Within HSEsol, a (112̄0) slab of ordered Cd₀.₆Zn₀.₄S₀.₄Se₀.₆ (R3m, No. 160) (8.2 Å thick layer) is found to have a theoretical smallest direct gap of 2.510 eV. Within SOGGA, an atomically thin sheet of InPbClI₂ (Cmcm, No. 63) (thickness 1 layer) is found to have a hole mass (harmonic mean over directions) of 0.662 m_e. Within SCAN, rock-salt tin telluride is found to have a theoretical gap between filled and empty levels of 0.000 eV. Within HSE12s, a neutral calcium self-interstitial (Caᵢ) in ordered CaAu₂In₀.₅Al₁.₅ (P4̄m2, No. 115) (30 atoms/cell) is found to have a density of states within about 0.4 eV of the Fermi level of 0.353 states/eV per atom.